DFT results

crystal  space group  method  remark  energy relative to the zinc blende structure [meV/atom]
rock-salt InSb  No. 225  PET-OMAD-S (machine-learned potential)  -  81.43
SiC  No. 187  PET-OMat-S (machine-learned potential)  -  1321
BP  No. 194  DFT (r2SCAN)  doubtful: it includes the strain energy of another functional's geometry  1339
BN  P63/mmc  PET-OMAD-S (machine-learned potential)  -  1701
ZnSe  No. 194  optB88-vdW  -  236.7